Simulation summary

[r2SCAN] t-ZrO2 (space group P42/nmc) with 6.25% Mo on the cation sublattice and 3.12% compensating cation vacancies per cation site, σ = 0, single SQS configuration, Zr29Mo2O64 (remark: the same calculation in r2SCAN+rVV10 missed its lab check): energy relative to the polar Pca21 phase = -2.5 meV per formula unit
[HSE06 on r2SCAN+rVV10 geometries] monoclinic (P21/c) HfO2 with Gd on 3.12% of the cation sites, Sc on 3.12% of the cation sites and compensating vacancies on 1.56% of the O sites, stress-free, one quasi-random Hf30GdScO63 cell (remark: not checked against measurements): energy relative to the polar Pca21 phase = -62.8 meV per formula unit